According to DFT-HSE06, BaZn3(NH2)3ClF4 (space group P1) has a computed energy band gap of 5.01 eV.